Calculated properties

crystal	space group	system	theory	remark	result
gaseous V(NtBu)H3	-	name: (tert-butylimido)trihydridovanadium	ωB97X-D3(BJ)	-	interatomic distance d(V-N) 1.578 Å; V–H interatomic distance (central atom to ligand) 1.639 Å; H-V-H bond angle 117 deg; H–V–N interatomic angle 100 deg
antiferrodistortive strontium titanate	-	point defect Ni_{Ti}, charge -1, spin 1/2, about C1 symmetry, nucleus: Ti with 6 O at 1.89 to 2.04 Å, 3.89 Å from the atom with the most spin	HSE06	hardly checked against measurements for such a metal; some of the distortion may be the host's own	isotropic HFCC of titanium-47 -0.63 MHz; A_dip(⁴⁷Ti) (A∥ = A_iso + 2A_dip) 0.16 MHz
amorphous In-Zn oxide (In:Zn = 1:2)	-	O atom (neighbours Zn at 1.92 Å (which has 4 O), Zn at 1.92 Å (4 O), Zn at 2.01 Å (4 O), Zn at 2.20 Å (4 O)), defect-free, quenched sample 3	r2SCAN ΔSCF	not checked against measurements; a learned potential made the glass	O 1s core-level binding energy shift relative to the O average in the defect-free film 0.27 eV
subsurface B_i in ZrSi2(021) (Si termination)	-	axes c < a < b, 1.6×10¹⁴ B atoms/cm², most stable site 2.58–5.16 Å deep	rev-vdW-DF2	this method missed its lab check on pure metals; metastable, as a structure with a displaced host atom lies lower	reaction energy ΔE for BH3(g) → absorbed B + 3/2 H2(g) (ΔE < 0 exothermic) 0.79 eV; energy difference ΔE with respect to B at the surface adsorption site 1.56 eV
gas-phase dissociation IrCp(CO)(thf) → IrCp(CO) + THF	-	thf: tetrahydrofuran	r2SCAN-D4//ωB97X-D3(BJ)	not checked against measurements; a ground state's spin is unsure	dissociation energy at 0 K 1.06 eV
the reaction Al(CH3)2* + CuCl* → Al(CH3)2Cl* + Cu* on Al/Cu-terminated θ-CuAl2(101)	-	-	harmonic transition-state theory on RPBE//rev-vdW-DF2	the saddle is only one stage's, and another may be higher; DFT didn't follow the whole path	log10 k_fwd (s⁻¹ per site, unit coverages) at 200 °C 11.0; log10 k_fwd (s⁻¹ per site, unit coverages) at 300 °C 11.1; log10 k_fwd (s⁻¹ per site, unit coverages) at 400 °C 11.1; base-10 logarithm of the per-site reverse rate constant in s⁻¹ at 300 °C and unit coverages 9.8
thermal ALD of Mo5Si3 on Si-terminated Mo5Si3(110) using MoI4 and then Si3H8	-	doses: 10 Pa for 2 s then 100 Pa for 10 s, with 5 s purges	a mean-field microkinetic model on rev-vdW-DF2 (worse than guessing on published processes)	this model missed its lab check; growth from the precursor alone may be false; some by-products' volatility is assumed; no growth of Mo5Si3; that may be false, as this functional puts deposition too far uphill	net Mo atom uptake per ALD cycle at 100 °C 0.00 atoms/nm²; net Si atom uptake per ALD cycle at 100 °C 0.00 atoms/nm²; net Mo atom uptake per ALD cycle at 200 °C 0.00 atoms/nm²; net Si atom uptake per ALD cycle at 200 °C 0.00 atoms/nm²; net Mo atom uptake per ALD cycle at 300 °C 0.00 atoms/nm²; net Si atom uptake per ALD cycle at 300 °C 0.00 atoms/nm²
β-silicon nitride	P63/m	nearest-neighbor O_{N}–V_{N} pair, first N site 3-coordinate by Si, mean 1.73 Å, second N site 3-coordinate by Si, mean 1.74 Å, spin-only moments 0 μB (charge +2) and 1 μB (charge +1), charge +1 in a higher-lying local minimum	r2SCAN + one-dimensional multiphonon theory with HSE06 coupling	one charge is never the lowest (negative U); the pair isn't bound at some charges; other routes probably dominate; such values missed their lab check badly, and real capture can be far faster	hole capture cross-section σp at 300 K via direct multiphonon emission, defect charge q = +1 before capture 1.2e-24 cm²
iridium (100) surface, bare before adsorption, with 10.2 × 10¹⁴ Cl atoms/cm² adsorbed	-	1.18 nm² supercell	r2SCAN+rVV10	-	⟨q_Bader⟩ before modification, surface Ir sites taking up 1 added Cl -0.06 e; Q_Bader (mean, after modification) of surface Ir bonded to 1 added Cl 0.19 e; mean interatomic distance, prior to modification, along the Ir–Ir back bonds that stay intact, for surface Ir binding 1 added Cl 2.673 Å; average length of the unbroken Ir–Ir back bonds after surface modification, for surface Ir atoms with 1 added Cl attached 2.677 Å
a bilayer of PtSSe (Se-Pt-S from the bottom) on ZrS2 sliding from AbC AcB to AbC BaC stacking	-	sites lettered from the bottom, anions in capitals, strained to a common lattice	rev-vdW-DF2	not checked against measurements	unit-cell parameter 3.643 Å; change in the electrostatic potential step (top vacuum minus bottom vacuum) -121.9 mV; switchable 2D polarisation (half the magnitude of the change in vertical dipole per unit area) 0.540 pC/m
clean GaN (10-10) facet	-	reaction N2H4(g) → N2H3* + H* (dissociative adsorption; N2H3 goes to the Ga atom and H to the N atom) at two top atoms that face each other across a trough (bare Ga and bare N), 1.32 nm² supercell	ωB97M-V//r2SCAN+rVV10	not checked against measurements	adsorption energy before reaction, E(adsorbed) − E(separated) -2.11 eV; E_rxn (product vs. separated reactants) -2.66 eV
SiH3SiH2SiH2 on silicon-terminated tetragonal MoSi2(112) with a pre-existing N(CH3)2 coverage of 4.0 per nm²	-	supercell area of 1.24 nm²	r2SCAN+rVV10//rev-vdW-DF2	the same calculation in rev-vdW-DF2 missed its lab check on clean surfaces	E_f (vs. SiH4(g), H2(g)) -0.41 eV; ΔE_ads relative to the clean surface (positive = weaker adsorption) 0.64 eV
4H-silicon carbide	P63mc	nearest-neighbor Ge_{Si}–H_{i} pair, cubic-like Si lattice site (k), N↑ − N↓ = 0 at charge +1 and 1 at charge 0 (moments in μB), local-minimum but not lowest-energy structure at charge +1	DD-r2SCAN	one charge is never the lowest (negative U)	generalised configuration coordinate offset ΔQ between the +1 and 0 charge states 1.72 amu^½ Å; maximum displacement of any atom between the q = +1 and q = 0 geometries 1.23 Å
bond scission step SiCl4* → SiCl3* + Cl* on the Ni/Si-terminated (111) facet of NiSi decorated with Ni adatoms at 7.8 nm⁻²	-	supercell area of 1.16 nm²	r2SCAN+rVV10//rev-vdW-DF2	the same calculation in rev-vdW-DF2 missed its lab check on clean surfaces' barriers; DFT didn't follow the whole path	forward barrier Ea,fwd, referenced to the adsorbed reactant 0.11 eV; ETS − E(gas-phase reactant) -1.01 eV
zinc-blende CdTe	F-43m	Sb on Cd's site, net spin 0 μB at charge +1 and 1 μB at charge 0	HISS	one vibration describes it poorly; from an extrapolated curve; such barriers missed their lab check, and real ones can be far lower	Marcus barrier for conduction-band electron capture by the +1 charge state 0.06 eV
hawleyite (cadmium sulfide)	-	point defect Pb_{Cd}	r2SCAN	-	Pb–S nearest-neighbour bond length for charge +2 2.52 Å; off-center displacement of Pb (charge state +2) 0.03 Å